Within r2SCAN+U, the (10-11) facet of hexagonal BaFe4O7 (P6_3/m, no. 176) (terminated by O over O and Fe) is found to have a surface energy per unit area of 1.11 J/m2. A vacancy on the titanium sublattice in tetragonal strontium titanium trioxide (P4mm, no. 99) was studied in r2SCAN with HSE06 band edges (remark: further charges may be stable; By its imaginary polar vibration the perfect crystal would distort at 0 K, and these numbers are for the undistorted form), where its emission linewidth at 300 K for electron capture by the +1 charge state equals 0.79 eV. A silicon atom occupying a zirconium lattice site in monoclinic zirconium(IV) oxide was studied in HSE06 hybrid DFT (remark: shallow levels aren't counted), where its highest charge state in which the defect is stable equals 1 e. Within r2SCAN meta-GGA, the (0001) facet of trigonal Nb3VSn2C2 (P3m1, no. 156) (terminated by Sn over Nb, C, Nb, Sn and V and, on the other side, terminated by Nb over C and V) is found to have an average surface energy of 1.74 J/m2 and a directionally averaged mean tensile surface stress f of 3.2 N/m.